Calculated properties

1. Ge adatom on Ir(100): transition-state theory on RPBE with r2SCAN+rVV10's prefactor (remark: the same calculation in r2SCAN+rVV10 missed its lab check on barriers) rate per path of hopping in the easiest direction (25 °C) 0.25 s⁻¹, rate per path of hopping in the easiest direction (100 °C) 110 s⁻¹, rate per path of hopping in the easiest direction (250 °C) 120000 s⁻¹, rate per path of hopping in the easiest direction (400 °C) 5.8e+06 s⁻¹
2. β-Si3N4(0001) with 6.0 NH2/nm² and 6.0 NH/nm², band of the symmetric N-H stretch of weakly hydrogen-bonded NH2 bonded to Hf and Si (one mode per cell) at the reacting site before the step N-Hf(NH2)(NMe2)2* + NH3 → N-Hf(NH2)2(NMe2)* + HNMe2 (earlier: Hf(NMe2)4 binds at N-H and loses NMe2 as HNMe2, then NH3 replaces the grafted group's NMe2 with NH2, releasing HNMe2), 1.5 nm² cell: r2SCAN+rVV10 mean length of the stretching bonds 1.017 Å, Cartesian force constant between the bond's two atoms (along the bond) 40.0 eV/Å², hydrogen-bond length from H to N 2.59 Å